PBEsol predicts that HfZrTiN3 (P3m1) (+1% biaxial strain in the (0001) plane, other dimensions held) has an average nearest-neighbor distance of 2.205 angstrom, a d_min(Hf–first shell) of 2.224 angstrom and a distance from hafnium to the furthest atom in its first coordination sphere of 2.234 angstrom.
PBEsol gives a 2D sheet of In₂GaAlSe₆ (in-plane ε_xx = ε_yy = +3%) an average nearest-neighbor distance of 2.488 angstrom, a vertical distance between the top and bottom atoms of 3.394 angstrom, a d_min(Se–first shell) of 2.338 angstrom and a distance from selenium to the furthest atom in its first coordination sphere of 2.722 angstrom.
r2SCAN predicts that PdPtSn₈ (C222) (+3% strain along [100], no Poisson relaxation) has an average nearest-neighbor distance of 2.826 angstrom, a d_min(Pd–first shell) of 2.828 angstrom and a distance from palladium to the furthest atom in its first coordination sphere of 2.842 angstrom.
r2SCAN gives K₂TaNbO₆ (R3m) (-4.5% biaxial strain parallel to (112̄0), zero out-of-plane strain) an average nearest-neighbor distance of 2.065 angstrom, a d_min(K–first shell) of 2.653 angstrom and a distance from potassium to the furthest atom in its first coordination sphere of 2.832 angstrom.
PBE gives TlGa2As3 (I-4m2) (on the lattice of TlGa2P3) an average nearest-neighbor distance of 2.437 angstrom and an average As-site bond length (4 nearest neighbors) of 2.471 angstrom.
rev-vdW-DF2 gives SnCd₃Br₈ (P6̄m2) (same cell size and shape as SnGe₃Br₈) an average nearest-neighbor distance of 2.884 angstrom and an average Cd-site bond length (6 nearest neighbors) of 2.849 angstrom.
PBEsol gives PtCu₅ (P4/mmm) (same cell size and shape as NiCu₅) an average nearest-neighbor distance of 2.460 angstrom and an average Pt-site bond length (12 nearest neighbors) of 2.573 angstrom.
PBEsol predicts that ordered Hf₀.₆₂₅Ti₀.₃₇₅N (C2/m) (+3.6% [010]/[001] shear strain) has an average nearest-neighbor distance of 2.161 angstrom, a d_min(Ti–first shell) of 2.146 angstrom and a distance from titanium to the furthest atom in its first coordination sphere of 2.211 angstrom.